Calculated properties

1. orthorhombic HgBe$_{4}$Se$_{4}$Te (space group Imm2): LAK (remark: doubtful: it includes the strain energy of another functional's geometry) ΔH$_{f}$ -0.53 eV per atom